DFT results

- am-InGaZnO4, Ga atom (bonded to 4 O; 3.97 Å from the defect) at interstitial H (charge -1; as H on metal; nearest metals Zn at 1.6 Å, In at 2.1 Å, Zn at 2.8 Å, In at 3.0 Å and Ga at 3.3 Å): DFT (r2SCAN) (remark: such values missed their lab check; a learned potential made the glass; usually not the lowest form at this charge) quadrupole coupling C_Q of ⁷¹Ga 6.2 MHz, field-gradient asymmetry η 0.55
- amorphous In-Ga-Zn-O (In:Ga:Zn = 1:3:2), Ga atom (bonded to 4 O at 1.84 to 1.85 Å), no defects, quench #7: HSE06 on r2SCAN geometries (remark: such values missed their lab check; a learned potential made the glass) quadrupole coupling C_Q of ⁷¹Ga 9.2 MHz
- am-Ga2O3, Ga atom (bonded to 5 O; 2.49 Å from the defect) at interstitial H (charge +1; as a hydroxyl; nearest metals Ga at 2.4 Å, Ga at 2.5 Å, Ga at 2.6 Å, Ga at 2.7 Å and Ga at 3.2 Å): LAK on r2SCAN geometries (remark: such values missed their lab check; a learned potential made the glass; the sign means little, as η is near 1) quadrupole coupling C_Q of ⁷¹Ga -16.3 MHz
- gallium zinc oxide (amorphous, 5 Ga per 1 Zn), Ga atom (bonded to 5 O; 3.96 Å from the defect) at an O vacancy holding one H (charge +1; as H on metal; the missing O was bonded to 2 Ga and 1 Zn; nearest metals Ga at 1.9 Å, Ga at 2.0 Å, Ga at 3.2 Å, Ga at 3.3 Å and Zn at 3.5 Å): DFT (r2SCAN) (remark: such values missed their lab check; a learned potential made the glass) quadrupole coupling C_Q of ⁷¹Ga -10.7 MHz, field-gradient asymmetry η 0.37
- amorphous In-Ga-Zn-O (In:Ga:Zn = 2:1:2), Ga atom (with a share of the trapped electrons; neighbours O at 1.90, 1.94 and 1.97 Å; nearest metal In at 2.75 Å; 1.58 Å from the defect) at an O vacancy (charge 0; the missing O was bonded to 3 In and 1 Ga; nearest metals Ga at 1.6 Å, In at 1.9 Å, In at 2.4 Å, In at 2.4 Å and Ga at 3.5 Å): HSE06 on r2SCAN geometries (remark: such values missed their lab check; a learned potential made the glass) quadrupole coupling C_Q of ⁷¹Ga -20.3 MHz, field-gradient asymmetry η 0.27
- amorphous In-Ga-Zn-O (In:Ga:Zn = 3:1:1), Ga atom (with a share of the trapped electrons; neighbours O at 1.86, 1.88 and 1.95 Å; nearest metal Zn at 2.34 Å; 2.62 Å from the defect) at interstitial H (charge -1; as a hydroxyl; nearest metals Zn at 2.3 Å, Zn at 2.4 Å, Ga at 2.5 Å, Ga at 2.6 Å and In at 2.6 Å): DFT (r2SCAN) (remark: such values missed their lab check; a learned potential made the glass; it may ionize in a larger cell; metals trap two of the electrons, and in HSE06 such forms are almost never as stable as charge +1) quadrupole coupling C_Q of ⁷¹Ga -25.8 MHz, field-gradient asymmetry η 0.81
- indium gallium oxide (amorphous, 1 In per 5 Ga), Ga atom (bonded to 4 O; 3.80 Å from the defect) at an O vacancy holding one H (charge +1; as H on metal; the missing O was bonded to 3 Ga; nearest metals Ga at 1.9 Å, Ga at 2.1 Å, Ga at 2.3 Å, In at 3.0 Å and Ga at 3.4 Å): DFT (r2SCAN) (remark: such values missed their lab check; a learned potential made the glass) quadrupole coupling C_Q of ⁷¹Ga -21.9 MHz, field-gradient asymmetry η 0.49
- indium gallium oxide (amorphous, 1 In per 1 Ga), Ga atom (neighbours O at 1.90, 1.92, 1.94 and 1.97 Å; H at 1.68 Å; nearest metal Ga at 3.11 Å; 1.68 Å from the defect) at an O vacancy holding two H (charge 0; as two H on metals; the missing O was bonded to 1 In and 2 Ga; nearest metals Ga at 1.8 Å, In at 2.1 Å, Ga at 2.9 Å, Ga at 3.0 Å and Ga at 3.3 Å): HSE06 on r2SCAN geometries (remark: such values missed their lab check; a learned potential made the glass; includes a lasting rearrangement of the glass) quadrupole coupling C_Q of ⁷¹Ga 23.8 MHz, field-gradient asymmetry η 0.58
- amorphous In-Ga-Zn-O (In:Ga:Zn = 1:2:1), Ga atom (bonded to 4 O at 1.85 to 1.87 Å), no defects, quench #4: HSE06 on r2SCAN geometries (remark: such values missed their lab check; a learned potential made the glass) quadrupole coupling C_Q of ⁷¹Ga 8.3 MHz
- amorphous In-Ga-Zn-O (In:Ga:Zn = 1:1:2), Ga atom (bonded to 4 O at 1.83 to 1.95 Å), no defects, quench #3: r2SCAN with semicore states (remark: such values missed their lab check; a learned potential made the glass) quadrupole coupling C_Q of ⁷¹Ga -29.6 MHz
- indium gallium oxide (amorphous, 3 In per 1 Ga), Ga atom (bonded to 4 O; to 5 O without the defect; 2.16 Å from the defect) at an O vacancy (charge +2; the missing O was bonded to 4 In and 1 Ga; nearest metals Ga at 2.2 Å, In at 2.2 Å, In at 2.4 Å, In at 2.5 Å and In at 2.6 Å): LAK on r2SCAN geometries (remark: such values missed their lab check; a learned potential made the glass; includes a lasting rearrangement of the glass) quadrupole coupling C_Q of ⁷¹Ga 25.4 MHz
- amorphous In-Ga-Zn-O (In:Ga:Zn = 1:3:6), Ga atom (bonded to 4 O; 3.95 Å from the defect) at an O vacancy holding two H (charge +2; as one H on metal and a hydroxyl; the missing O was bonded to 1 In, 1 Ga and 1 Zn; nearest metals Ga at 2.1 Å, Zn at 2.5 Å, In at 2.7 Å, Zn at 3.3 Å and Ga at 3.5 Å): HSE06 on r2SCAN geometries (remark: such values missed their lab check; a learned potential made the glass) quadrupole coupling C_Q of ⁷¹Ga 23.1 MHz